Calculated properties

rev-vdW-DF2//r2SCAN+rVV10 gives H-covered Nb(110) at a coverage of 13.0 H atoms/nm², starting from the clean surface (0.92 nm² cell) (remark: r2SCAN+rVV10 missed its lab check on level shifts) a Φ of 4.66 eV and a work function change relative to the unmodified surface of -0.06 eV.
RPBE on rescaled r2SCAN geometries gives a free-standing [110] nanowire (d = 0.84 nm) of tetragonal ditantalum silicide in I4/mcm (30 atoms per repeat, as Ta20Si10) (remark: this method missed its lab check on elements' work functions; partly reconstructed from the ideal cut) a work function Φ of 3.85 eV.
rev-vdW-DF2//r2SCAN+rVV10 gives the initially clean (100) surface of cubic TaN after 2.6 N per nm² were each replaced by 2 O (0.77 nm² cell) (remark: a rebuilt layer, which a real surface needn't reach; r2SCAN+rVV10's magnetism here may be an artefact; the starting surface has a lower form) a Φ of 4.68 eV and a work function change relative to the unmodified surface of 1.16 eV.
rev-vdW-DF2 predicts that an adlayer of chd on Rh(100) (1.16 nm² cell, chd: 1,3-cyclohexadiene) (remark: lies above a mixture of thinner and denser layers in rev-vdW-DF2) has a φ (coverage 2.6 nm⁻²) of 3.96 eV and a Δq_Bader per adsorbate (mean, negative for electron gain) at 2.6 nm⁻² of -0.28 e.
rev-vdW-DF2//r2SCAN+rVV10 predicts that initially bare Ru(10-10), after adsorbing 4.4 N per nm² (0.92 nm² cell) (remark: r2SCAN+rVV10 missed its lab check on level shifts; r2SCAN+rVV10's magnetism here may be an artefact) has a Φ of 5.60 eV and a work function change relative to the unmodified surface of 0.59 eV.
r2SCAN+rVV10 gives Cl-covered Pd(111) at a coverage of 5.1 Cl atoms/nm², starting from the clean surface (0.79 nm² cell) (remark: its electronic state is in doubt; r2SCAN+rVV10's magnetism here may be an artefact; this method missed its lab check on level shifts) a Φ of 5.76 eV and a work function change relative to the unmodified surface of 0.51 eV.
rev-vdW-DF2//r2SCAN+rVV10 gives W(110), with half a layer of O in threefold hollows (2×1), after adsorbing 3.5 Cl per nm² (1.13 nm² cell) (remark: r2SCAN+rVV10 missed its lab check on level shifts) a Φ of 5.14 eV and a work function change relative to the unmodified surface of -0.12 eV.
DFT (r2SCAN) predicts that a free-standing (011̄2) slab, 0.21 nm thick, of trigonal Pt₂Al₃ in P3̄m1 (3 atomic layers) (remark: this method missed its lab check on elements' work functions; may not be converged in k-points) has a work function Φ of 4.77 eV.
PBEsol on rescaled r2SCAN geometries predicts that a free-standing [001] nanowire (d = 0.84 nm) of orthorhombic rhodium monosilicide in Pnma (26 atoms per repeat, as Rh13Si13) (remark: this method missed its lab check on elements' work functions; partly reconstructed from the ideal cut) has a work function Φ of 4.71 eV.
DFT (r2SCAN) predicts that a free-standing (001) slab, 1.17 nm thick, of tetragonal moly disilicide in I4/mmm (9 atomic layers, both faces Si-terminated and cut 1.29 Å above the next Mo layer, with 9.7 N atoms/nm² adsorbed in an ordered layer on the top face) (remark: this method missed its lab check on elements' work functions) has a (Φ_top + Φ_bottom)/2 of 4.60 eV.
DFT (r2SCAN) gives a free-standing (111) slab, 1.39 nm thick, of tetragonal titanium monoaluminide in P4/mmm (indices of the four-atom cell, 6 atomic layers) (remark: this method missed its lab check on elements' work functions; magnetic here, unlike the bulk, perhaps spuriously) a work function Φ of 4.36 eV.
rev-vdW-DF2 gives an adlayer of hfac on Ir(100) (1.86 nm² cell, hfac: hexafluoroacetylacetonate) a φ (coverage 2.1 nm⁻²) of 6.26 eV, a Δq_Bader per adsorbate (mean, negative for electron gain) at 2.1 nm⁻² of -1.04 e, a φ (coverage 2.7 nm⁻²) of 6.04 eV and a Δq_Bader per adsorbate (mean, negative for electron gain) at 2.7 nm⁻² of -0.82 e.
rev-vdW-DF2 gives an adlayer of CuCp on Al/Cu-terminated θ-CuAl2(101) (1.41 nm² cell) (remark: at best metastable in rev-vdW-DF2) a φ (coverage 2.8 nm⁻²) of 4.04 eV and a Δq_Bader per adsorbate (mean, negative for electron gain) at 2.8 nm⁻² of -1.40 e.
PBEsol on rescaled r2SCAN geometries gives a free-standing 0.81 nm diameter [100] nanowire of IrSi in Pnma (20 atoms per repeat, as Ir10Si10) (remark: this method missed its lab check on elements' work functions; partly reconstructed from the ideal cut; counted from a Fermi level inside its gap) a work function Φ of 4.86 eV.
RPBE on rescaled r2SCAN geometries gives a free-standing (112) slab, 1.83 nm thick, of tetragonal titanium trialuminide in I4/mmm (D022 structure, 8 atomic layers) (remark: this method missed its lab check on elements' work functions) a work function Φ of 4.01 eV.
RPBE on rescaled r2SCAN geometries predicts that a free-standing (110) slab, 2.39 nm thick, of cubic ScAl in Pm3̄m (10 atomic layers) (remark: this method missed its lab check on elements' work functions) has a work function Φ of 3.48 eV.
rev-vdW-DF2//r2SCAN+rVV10 gives initially clean ZrN(100) after adsorption of 9.5 I atoms per nm² (0.84 nm² cell) a Φ of 4.69 eV and a work function change relative to the unmodified surface of 1.97 eV.
RPBE on rescaled r2SCAN geometries gives a free-standing (001) slab, 1.07 nm thick, of orthorhombic titanium disilicide in Fddd (with a the shortest axis and c the longest, 5 atomic layers, with 5.1 Cl atoms/nm² adsorbed in an ordered layer on the top face) (remark: this method missed its lab check on elements' work functions) a (Φ_top + Φ_bottom)/2 of 4.54 eV.
RPBE on rescaled PBEsol geometries predicts that a free-standing (101̄0) slab, 1.7 nm thick, of hexagonal cobalt metal in P6₃/mmc (16 atomic layers, both faces Co-terminated and cut 0.71 Å above the next layer) (remark: this method missed its lab check on elements' work functions) has a work function Φ of 4.50 eV.